Computed values

bare W(110), reaction MoCp2H2 → MoH(C5H5)2* + H* (MoCp2H2 = bis(cyclopentadienyl)dihydridomolybdenum) at a full inhibitor layer of acetylacetone (enol) (bound by Hacac → C5H7O2* + ½ H2; 2.7 per nm²), less one molecule per cell,, 1.48 nm² cell by r2SCAN+rVV10 (remark: an unconfirmed saddle) → reacting Mo-H distance at the transition state 2.22 Å, reacting H-W distance at the transition state 1.88 Å
In2O3 in the amorphous state, O atom (of a hydroxyl; neighbours In at 2.13 Å (which has 6 O), In at 2.29 Å (6 O), In at 2.36 Å (6 O); H at 0.997 Å; 1.0 Å from the defect) at interstitial H (charge -1; as a hydroxyl; nearest metals In at 2.6 Å, In at 2.7 Å, In at 2.8 Å, In at 2.9 Å and In at 2.9 Å) by r2SCAN ΔSCF (remark: a learned potential made the glass; it may ionize in a larger cell; metals trap two of the electrons, and in HSE06 such forms are almost never as stable as charge +1; includes a lasting rearrangement of the glass; without the cell's charged background, about 0.2 eV higher per unit of positive charge) → core-level O 1s binding-energy shift (relative to its element's mean in the defect-free film) 1.36 eV
the reaction SiHOC(CH3)(CHC(CH3)(O))* → acac* + SiH* on Ru(0001), acac: acetylacetonate by RPBE//rev-vdW-DF2 (remark: not checked against measurements) → reaction energy (each species adsorbed separately) -0.10 eV
one Ar atom on free-standing graphene with a divacancy whose 4 rim atoms are replaced by N by HSE06-D3(BJ) on r2SCAN+rVV10 geometries (remark: r2SCAN+rVV10 missed its lab check on the few such cases measured; partly strain, at r2SCAN+rVV10's lattice constant) → energy relative to the free gas (at the transition state for passing through) 6.91 eV, barrier to pass through the sheet from its physisorption well 7.02 eV